Simulation summary

HSE06 run on K₃Ta₂NbO₉ (P3̄m1) finished: calculated smallest direct gap = 3.466 eV
Stillinger-Weber (force field) run on CdHg₅Te₆ (P31m) finished: volume = 33.7 Å³ per atom